r²SCAN+U predicts that SrLa3Ni2O8 (space group Amm2, #38) has an energy of formation of -2.87 eV/atom.
r2SCAN predicts that Mn2Pd2Au3 (space group C2/m, #12) (remark: metallic, and in good metals electrons carry most of the heat) has a bulk over shear modulus of 3.09, a longitudinal sound speed of 3.91 km/s, a transverse sound speed of 1.86 km/s, a mean sound speed of 2.09 km/s, a Debye temperature of 247 K and a minimum lattice thermal conductivity of 0.67 W/(m K).
r²SCAN with spin–orbit coupling predicts that GaSnBr3 (space group R3c, #161) has a valence spin splitting of 0.00 meV and a conduction spin splitting of 60 meV.
HSE06 predicts that Ba2CdBiSb (space group Cmc2_1, #36) has a theoretical band gap of 0.77 eV.
r2SCAN predicts that Ba2YPdO6 (space group Fm-3m, #225) has a reflectance (450 nm) of 24 %, a reflectance (550 nm) of 17 %, a reflectance (633 nm) of 14 % and a reflectance (650 nm) of 14 %.
r2SCAN gives L10 PdCd a nearest neighbours (Pd–Cd) of 2.82 Å.
r2SCAN predicts that HfTiRh (space group P4/mmm) has a states at Fermi level with spin-orbit coupling of 0.60 per eV per atom and a cohesive energy with spin-orbit coupling of 5.94 eV/atom.
r²SCAN+rVV10 predicts that LaS (lanthanum monosulphide) (space group P6_3/mmc, #194) has an absorption of a small sphere in water (400 to 700 nm) of 21 μm²/μm³ and an absorption of a small sphere in water (700 to 1350 nm) of 10 μm²/μm³.